Computed values

- ZrSnTe3 in Pnma: r²SCAN+rVV10 DOS effective mass m_d* of the conduction band 2.0 mₑ, effective DOS N_c (T = 300 K) 7.3e+19 per cm³, energy separation to the next conduction band 0.00 eV, valence-band hole effective mass 0.87 mₑ, m*_DOS,h 2.2 mₑ, 300 K effective density of valence-band states N_V 8.1e+19 per cm³
- NaBeB₃O₆ in Pna2₁, #33: r²SCAN DOS effective mass m_d* of the conduction band 0.61 mₑ, effective DOS N_c (T = 300 K) 1.2e+19 per cm³, energy separation to the next conduction band 0.61 eV, valence-band hole effective mass 11 mₑ, m*_DOS,h 16 mₑ, 300 K effective density of valence-band states N_V 1.6e+21 per cm³
- Rb₃TlZn₂F₈ in P-3m1, #164: r²SCAN DOS effective mass m_d* of the conduction band 0.72 mₑ, effective DOS N_c (T = 300 K) 1.5e+19 per cm³, energy separation to the next conduction band 0.98 eV, valence-band hole effective mass 4.8 mₑ, m*_DOS,h 8.6 mₑ, 300 K effective density of valence-band states N_V 6.3e+20 per cm³
- CsLu2Cu3Se5 in Cmcm: r²SCAN DOS effective mass m_d* of the conduction band 0.78 mₑ, effective DOS N_c (T = 300 K) 1.7e+19 per cm³, energy separation to the next conduction band 0.00 eV, valence-band hole effective mass 0.98 mₑ, m*_DOS,h 1.1 mₑ, 300 K effective density of valence-band states N_V 2.9e+19 per cm³
- BaLa₄Co₅O₁₅ in P-1, #2: r²SCAN+U DOS effective mass m_d* of the conduction band 2.5 mₑ, effective DOS N_c (T = 300 K) 9.7e+19 per cm³, energy separation to the next conduction band of the same spin 0.08 eV, absolute energy difference between the majority- and minority-spin conduction band edges 0.71 eV, valence-band hole effective mass 0.91 mₑ, m*_DOS,h 0.82 mₑ
- Tl6I5Br in C2/m: r²SCAN+rVV10 DOS effective mass m_d* of the conduction band 0.68 mₑ, effective DOS N_c (T = 300 K) 1.4e+19 per cm³, energy separation to the next conduction band 0.71 eV, valence-band hole effective mass 0.41 mₑ, m*_DOS,h 0.96 mₑ, 300 K effective density of valence-band states N_V 2.3e+19 per cm³
- Ba4ZrO6 in R-3c: r²SCAN DOS effective mass m_d* of the conduction band 7.8 mₑ, effective DOS N_c (T = 300 K) 5.5e+20 per cm³, energy separation to the next conduction band 0.07 eV, valence-band hole effective mass 1.6 mₑ, m*_DOS,h 1.6 mₑ, 300 K effective density of valence-band states N_V 5.1e+19 per cm³
- Li₂ScGaBr₆ in R3, #146: r²SCAN+rVV10 DOS effective mass m_d* of the conduction band 8.0 mₑ, effective DOS N_c (T = 300 K) 5.7e+20 per cm³, energy separation to the next conduction band 0.04 eV, valence-band hole effective mass 3.1 mₑ, m*_DOS,h 9.0 mₑ, 300 K effective density of valence-band states N_V 6.8e+20 per cm³